{"formula": "gas-phase ligand exchange BCl3 + Si(CH3)3(N(CH3)2) → BCl2N(CH3)2 + SiCl(CH3)3", "xc": "transition-state theory with Eckart tunneling on r²SCAN-D4//ωB97X-D3(BJ)", "remark": "not checked against measurements; overstated, as the saddle lies below the reactants", "base-10 logarithm of the limiting high-pressure rate constant k_∞ in cm³ molecule⁻¹ s⁻¹ at 100 °C": -18.0, "base-10 logarithm of the limiting high-pressure rate constant k_∞ in cm³ molecule⁻¹ s⁻¹ at 200 °C": -17.7, "base-10 logarithm of the limiting high-pressure rate constant k_∞ in cm³ molecule⁻¹ s⁻¹ at 300 °C": -17.5, "base-10 logarithm of the limiting high-pressure rate constant k_∞ in cm³ molecule⁻¹ s⁻¹ at 400 °C": -17.3}
{"formula": "vapor-phase abstraction reaction of Ta(CH3O)5 with hydrogen atoms producing Ta(CH3O)4(HCHO) and H2", "xc": "transition-state theory with Eckart tunneling on ωB97M-V//ωB97X-D3(BJ)", "remark": "not checked against measurements", "base-10 logarithm of the limiting high-pressure rate constant k_∞ in cm³ molecule⁻¹ s⁻¹ at 100 °C": -14.1, "base-10 logarithm of the limiting high-pressure rate constant k_∞ in cm³ molecule⁻¹ s⁻¹ at 200 °C": -13.5, "base-10 logarithm of the limiting high-pressure rate constant k_∞ in cm³ molecule⁻¹ s⁻¹ at 300 °C": -13.0, "base-10 logarithm of the limiting high-pressure rate constant k_∞ in cm³ molecule⁻¹ s⁻¹ at 400 °C": -12.7}
{"formula": "gas-phase SiH4 addition to Mo((CH3)3CN)2(N(CH3)2)2 forming Mo((CH3)3CNH)((CH3)3CN)(N(CH3)2)2(SiH3)", "xc": "transition-state theory with Eckart tunneling on r²SCAN-D4//ωB97X-D3(BJ)", "remark": "not checked against measurements; may be far slower at low pressure", "base-10 logarithm of the limiting high-pressure rate constant k_∞ in cm³ molecule⁻¹ s⁻¹ at 100 °C": -36.3, "base-10 logarithm of the limiting high-pressure rate constant k_∞ in cm³ molecule⁻¹ s⁻¹ at 200 °C": -31.5, "base-10 logarithm of the limiting high-pressure rate constant k_∞ in cm³ molecule⁻¹ s⁻¹ at 300 °C": -28.3, "base-10 logarithm of the limiting high-pressure rate constant k_∞ in cm³ molecule⁻¹ s⁻¹ at 400 °C": -26.1}
{"formula": "the gas-phase oxidative addition Ir(CH2CHCH2)(CO)2 + SiH4 → IrH(CH2CHCH2)(SiH3)(CO)2", "xc": "transition-state theory with Eckart tunneling on r²SCAN-D4//ωB97X-D3(BJ)", "remark": "the same calculation in ωB97M-V missed its lab check on rates; overstated, as the saddle lies below the reactants; may be far slower at low pressure", "base-10 logarithm of the limiting high-pressure rate constant k_∞ in cm³ molecule⁻¹ s⁻¹ at 100 °C": -12.8, "base-10 logarithm of the limiting high-pressure rate constant k_∞ in cm³ molecule⁻¹ s⁻¹ at 200 °C": -12.8, "base-10 logarithm of the limiting high-pressure rate constant k_∞ in cm³ molecule⁻¹ s⁻¹ at 300 °C": -12.7, "base-10 logarithm of the limiting high-pressure rate constant k_∞ in cm³ molecule⁻¹ s⁻¹ at 400 °C": -12.7}
{"formula": "the gas-phase abstraction B(CH3)3 + Br → B(CH2)(CH3)2 + HBr", "xc": "transition-state theory with Eckart tunneling on r²SCAN-D4//ωB97X-D3(BJ)", "base-10 logarithm of the limiting high-pressure rate constant k_∞ in cm³ molecule⁻¹ s⁻¹ at 100 °C": -12.2, "base-10 logarithm of the limiting high-pressure rate constant k_∞ in cm³ molecule⁻¹ s⁻¹ at 200 °C": -12.0, "base-10 logarithm of the limiting high-pressure rate constant k_∞ in cm³ molecule⁻¹ s⁻¹ at 300 °C": -11.8, "base-10 logarithm of the limiting high-pressure rate constant k_∞ in cm³ molecule⁻¹ s⁻¹ at 400 °C": -11.7}
{"formula": "reaction of Rh(C5H7O2)(cod) with SiH2I2 in the gas phase to give Rh(cod)I and SiH2IOC(CH3)(CHC(CH3)(O))", "case": "acac: acetylacetonate, cod: 1,5-cyclooctadiene", "xc": "transition-state theory with Eckart tunneling on PBE0-D3(BJ)//ωB97X-D3(BJ)", "remark": "not checked against measurements", "base-10 logarithm of the limiting high-pressure rate constant k_∞ in cm³ molecule⁻¹ s⁻¹ at 100 °C": -22.9, "base-10 logarithm of the limiting high-pressure rate constant k_∞ in cm³ molecule⁻¹ s⁻¹ at 200 °C": -21.6, "base-10 logarithm of the limiting high-pressure rate constant k_∞ in cm³ molecule⁻¹ s⁻¹ at 300 °C": -20.8, "base-10 logarithm of the limiting high-pressure rate constant k_∞ in cm³ molecule⁻¹ s⁻¹ at 400 °C": -20.2}
{"formula": "the gas-phase ligand exchange Rh(C2H4)2(acac) + GeH4 → RhH(C2H4)2 + GeH3OC(CH3)(CHC(CH3)(O))", "case": "acac: acetylacetonate", "xc": "transition-state theory with Eckart tunneling on r²SCAN-D4//ωB97X-D3(BJ)", "remark": "not checked against measurements; a far lower saddle may exist", "base-10 logarithm of the limiting high-pressure rate constant k_∞ in cm³ molecule⁻¹ s⁻¹ at 100 °C": -31.6, "base-10 logarithm of the limiting high-pressure rate constant k_∞ in cm³ molecule⁻¹ s⁻¹ at 200 °C": -27.7, "base-10 logarithm of the limiting high-pressure rate constant k_∞ in cm³ molecule⁻¹ s⁻¹ at 300 °C": -25.2, "base-10 logarithm of the limiting high-pressure rate constant k_∞ in cm³ molecule⁻¹ s⁻¹ at 400 °C": -23.4}
{"formula": "gas-phase abstraction reaction of Ga(CH3)3 with NH2 to give Ga(CH2)(CH3)2 and NH3", "xc": "transition-state theory with Eckart tunneling on r²SCAN-D4//ωB97X-D3(BJ)", "base-10 logarithm of the limiting high-pressure rate constant k_∞ in cm³ molecule⁻¹ s⁻¹ at 100 °C": -13.2, "base-10 logarithm of the limiting high-pressure rate constant k_∞ in cm³ molecule⁻¹ s⁻¹ at 200 °C": -13.2, "base-10 logarithm of the limiting high-pressure rate constant k_∞ in cm³ molecule⁻¹ s⁻¹ at 300 °C": -13.1, "base-10 logarithm of the limiting high-pressure rate constant k_∞ in cm³ molecule⁻¹ s⁻¹ at 400 °C": -13.0}